Computed values

Formula  Symmetry  Method  Computed band gap [eV]
CoPt₂NiAl₄  Pm, No. 6  r2SCAN+rVV10  0.00